Calculations on [V(H2O)6]2+ in water (octahedral, quartet) with ωB97M-V/SMD//B3LYP-D4 with no outer waters yield a HOMO energy of -7.873 eV, a LUMO energy (may be a diffuse state) of 0.322 eV, a continuum solvation energy of -885.0 kJ/mol and a dipole moment (about the center of mass) of 4.52 D.
With ωB97M-V/SMD//B3LYP-D4 with no outer waters, we obtain for [Cu(CN)3]²⁻ dissolved in water (trigonal planar, singlet, ligand bound by 3 C; ligand, in any protonation state: cyanide) a HOMO energy of -8.597 eV, a LUMO energy (may be a diffuse state) of 1.096 eV, a continuum solvation energy of -696.5 kJ/mol and a dipole moment (about the center of mass) of 0.02 D.
With ωB97M-V/SMD//B3LYP-D4 with no outer waters, we obtain for [Ni(C3H2O4)(OH)(H2O)3]⁻ in aqueous solution (octahedral, triplet, ligand bound by 2 carboxyl O; ligand, in any protonation state: malonate) a HOMO energy of -9.170 eV, a LUMO energy (may be a diffuse state) of 0.699 eV, a continuum solvation energy of -372.6 kJ/mol and a dipole moment (about the center of mass) of 13.49 D.
With ωB97M-V/SMD//B3LYP-D4 with no outer waters, we obtain for Ni(C2F3O2)(H2O)5⁺ (aq) (octahedral, triplet, ligand bound by 1 carboxyl O; ligand, in any protonation state: trifluoroacetate) a HOMO energy of -10.644 eV, a LUMO energy (may be a diffuse state) of 0.441 eV, a continuum solvation energy of -394.4 kJ/mol and a dipole moment (about the center of mass) of 22.64 D.
With ωB97M-V/SMD//B3LYP-D4 with no outer waters, we obtain for [Mo(NH2OH)(H2O)5]3+ in water (octahedral, quartet, ligand bound by 1 O on N, protonated at amine N; ligand, in any protonation state: hydroxylamine) a HOMO energy of -9.138 eV, a LUMO energy (may be a diffuse state) of 0.237 eV, a continuum solvation energy of -1865.0 kJ/mol and a dipole moment (about the center of mass) of 6.99 D.
Calculations on aqueous [Cu(C2F3O2)(H2O)3] (distorted tetrahedral, singlet, ligand bound by 1 carboxyl O; ligand, in any protonation state: trifluoroacetate) with ωB97M-V/SMD//B3LYP-D4 with no outer waters yield a HOMO energy of -8.280 eV, a LUMO energy (may be a diffuse state) of 0.523 eV, a continuum solvation energy of -103.8 kJ/mol and a dipole moment of 11.56 D.
With ωB97M-V/SMD//B3LYP-D4 with no outer waters, we obtain for [Pt(SO4)(H2O)3] (solvent: water) (square planar, singlet, ligand bound by 1 sulfuryl O; ligand, in any protonation state: sulfate) a HOMO energy of -9.702 eV, a LUMO energy (may be a diffuse state) of 0.465 eV, a continuum solvation energy of -308.9 kJ/mol and a dipole moment of 25.55 D.
Calculations on [InCl(H2O)5]2+ in water (octahedral, singlet) with ωB97M-V/SMD//B3LYP-D4 with no outer waters yield a HOMO energy of -11.026 eV, a LUMO energy (may be a diffuse state) of -0.172 eV, a continuum solvation energy of -1016.2 kJ/mol and a dipole moment (about the center of mass) of 14.42 D.